{"formula": "m-hafnium oxide", "case": "Pd on the Hf site (PdHf), ground-state configuration in each charge state", "xc": "DFT-r2SCAN", "remark": "not checked against measurements", "lowest principal value of the elastic dipole (positive if it expands the crystal) (charge 0) [eV]": -9.8, "middle principal value of the elastic dipole (positive if it expands the crystal) (charge 0) [eV]": -0.9, "highest principal value of the elastic dipole (positive if it expands the crystal) (charge 0) [eV]": 4.7}